Within MACE-MPA-0+D3(BJ) (machine-learned potential), Bi2Sb2SSeTe4 (space group Cm, no. 8) (ε_[001] = +2%, uniaxial) is found to have an E_strain of 1.528 meV/atom and a σ (uniaxial, tension positive) of 0.829 GPa.
intermetallic NiCu2Pt (space group P4/mmm, no. 123) was studied in PET-OMAD-S (machine-learned potential), where its G_VRH equals 66.56 GPa, its VRH Young's modulus equals 179.1 GPa, its elastic stiffness coefficient c11 equals 242.9 GPa, its elastic stiffness coefficient c12 equals 175.9 GPa, its elastic stiffness coefficient c13 equals 163.5 GPa and its elastic stiffness coefficient c33 equals 243.1 GPa.
Within DFT (PBEsol), InBSb2 (space group P-4m2, no. 115) (+1.6% strain along the [001] axis, no transverse cell relaxation) (remark: doubtful) is found to have a phonon-limited in-plane resistivity ρ_ab at 300 K of 71.08 uOhm cm, a phonon-limited electrical resistivity ρ_c at 300 K of 79.44 uOhm cm, an electron-phonon coupling constant λ of 0.180 and an electronic MFP λ_e (T = 300 K) of 11.87 nm.
intermetallic BaAu2Ga2 (space group I4/mmm, no. 139) (ε_[001] = +1.5%, uniaxial) was studied in HSE06 hybrid DFT (remark: without LO-TO splitting), where its maximum zone-center phonon frequency (no LO-TO splitting) equals 160 1/cm.
intermetallic Cu7Al (space group P-6m2, no. 187) was studied in MS0 (remark: doubtful: it includes the strain energy of another functional's geometry), where its enthalpy of formation equals -0.12 eV/atom.
TiZrSnS2Se4 (space group Cm, no. 8) was studied in DFT-LDA (remark: doubtful: the cell and its end members may not have kept one structure), where its excess enthalpy over a mechanical mixture of C2/m TiSn2S2Se4 and C2/m TiZr2S2Se4 equals 15.35 meV/atom.
Within r2SCAN-L, Sr3SSe2 (space group Immm) is found to have a volume of 29.5 Å3/atom.
CdSi (cadmium silicide) (space group Cmcm, no. 63) was studied in PET-OMat-S (machine-learned potential), where its volume equals 22.9 Å3/atom.
Au2Cu2TiS4 (gold copper titanium sulfide) (space group I-42m, no. 121) was studied in HISS, where its theoretical lowest direct bandgap equals 2.697 eV.
KTlHfF6 (space group P312) was studied in PET-MAD-S 1.6 (machine-learned potential), where its softest optical mode frequency at q = 0 (negative if unstable) equals -41.47 1/cm.
dihafnium silicide (space group I4/mcm, no. 140) (under biaxial strain of +2.4% in the (001) plane, other dimensions fixed) was studied in HSEsol, where its density of states within about 0.2 eV of the Fermi energy equals 0.332 states/eV per atom, its E_strain equals 23.24 meV/atom and its mean in-plane stress σ_∥ (positive = tensile) equals 8.082 GPa.
Within HSE06 hybrid DFT, LaY2LuO6 (space group P3m1) is found to have a theoretical band gap of 5.55 eV.
intermetallic MoRh2Cu (space group Pmmm, no. 47) was studied in DFT (PBEsol), where its room-temperature resistivity equals 12.3 uOhm cm.
GaB2P3 (space group P3m1) was studied in vdW-DF3-opt2, where its elastic stiffness coefficient c44 equals 85.84 GPa, its isotropic Poisson ratio (VRH) equals 0.184, its empirical Vickers hardness estimate equals 14.75 GPa, its longitudinal wave velocity of the polycrystalline aggregate equals 8.435 km/s, its transverse wave speed c_T in a polycrystalline solid equals 5.249 km/s and its Debye temperature derived from elastic moduli equals 708.1 K.
MgCd3Te4 (space group I-42m) was studied in OFR2, where its volume equals 33.8 Å3/atom.
Within DFT (PBEsol), intermetallic Au2AgZn (space group P4/mmm, no. 123) is found to have a softest optical mode frequency at q = 0 (negative if unstable) of 64.81 1/cm.
Within rVV10, CdBe4S2Se3 (space group Imm2, no. 44) is found to have an enthalpy of formation of -0.82 eV/atom.
Within DFT-LDA, Mg2Sc2Pt4B (magnesium scandium platinum boride) (space group I4/mmm, no. 139) is found to have a density of states within about 0.2 eV of the Fermi energy of 0.467 states/eV per atom.
Within r2SCAN meta-GGA, AlHf4N4 (aluminum hafnium nitride) (space group I4/m, no. 87) is found to have a volume of 12.3 Å3/atom.
Within HSE06 hybrid DFT, Ba4BiAsO8 (space group Cmmm) (-0.75% uniaxial strain along [100]) is found to have a volume of 16.6 Å3/atom.
Within DFT-LDA, intermetallic LaPtPdAu (space group Pmmm, no. 47) is found to have a theoretical band gap of 0.00 eV.
Within MACE-MPA-0 (machine-learned potential), intermetallic Pt2Al (space group I4/mmm, no. 139) is found to have a softest optical mode frequency at q = 0 (negative if unstable) of 53.83 1/cm.
AlPOSe3 (space group P1, no. 1) was studied in OFR2, where its volume equals 23.4 Å3/atom.
Within mBJ, Al4C2SSe (space group I-4, no. 82) is found to have an effective mass of electrons of 0.35 m₀.